Simulation summary

Within r2SCAN meta-GGA, germanium at the Σ5 (310)[001] symmetric tilt grain boundary in fcc rhodium (1 solute atom per 0.91 nm²) (remark: not checked against measurements) is found to have a segregation energy to the free surface, referenced to a substitutional solute in bulk Rh, most favourable site on either fracture surface (negative favours segregation) of -1.60 eV.